| Compound | Space group | System | Method | Calculated band gap [eV] |
|---|---|---|---|---|
| Ir2PtNiSi4 | Amm2 | - | r²SCAN | 0.00 |
| Mg₅TiIr₆ | Immm | (001) surface, slab thickness = 6.5 Å | r²SCAN | 0.00 |
| GdLa2O3 | - | (10-10) film, about 9 Å thick (on the ordered crystal's own axes), with Lu for the outermost La | HSEsol | 0.00 |
| Fr₂NaAsBr₆ | Fm-3m | - | HSE | 3.21 |
| PbSn₅Te₆ | C2/m | - | HSEsol | 0.37 |
| Pt4AgZn5 | P4/mmm | (110) surface, 8.0 Å film | HSE | 0.00 |
| Ta₄Nb₅Rh | P4/mmm | (110) surface, slab thickness = 9.2 Å | r²SCAN | 0.00 |
| InCu₃O₂ | Cmce | (010) surface, slab thickness = 11.0 Å | r2SCAN+rVV10 | 0.56 |
| Cu2HgSiS2Se2 | Fmm2 | (110) surface, 5.6 Å film | HSE | 1.92 |
| In₂Ga₂PSb₃ | R-3m | (11-20) surface, slab thickness = 7.9 Å | HSE | 0.00 |
| V3Mo | Cmcm | (001) surface, 6.4 Å film | HSE | 0.00 |
| Zr₃S | Cmcm | (010) surface, slab thickness = 15.0 Å | HSE | 0.00 |